First-principles data

Formula  Symmetry  Case  Method  Result
ordered Hg0.5Zn0.5S  -  film, in (110) orientation,, film thickness ~8 Å, plane indexed on the ordered lattice, Te replacing the outermost S atoms  PBEsol  avg. NN distance rNN 2.369 Å; out-of-plane distance between the outermost atoms 7.449 Å; dNN between a substituted site and the rest of the film 2.562 Å
Bi4SnSc5  I4/m  (100)-oriented surface, film thickness 9.4 Å  r2SCAN  avg. NN distance rNN 2.911 Å; vertical distance between the film's topmost and bottommost nuclei 8.900 Å; closest atom–atom distance 2.833 Å
Pd4BaGe4  I4/m  (001)-oriented surface, film thickness 4.8 Å  r2SCAN  avg. NN distance rNN 2.570 Å; vertical distance between the film's topmost and bottommost nuclei 2.656 Å; closest atom–atom distance 2.456 Å
ZrNiAuAl  -  (10-10) film, about 11 Å thick, with Zn for the outermost Au  PBEsol  avg. NN distance rNN 2.518 Å; out-of-plane distance between the outermost atoms 9.757 Å; dNN between a substituted site and the rest of the film 2.465 Å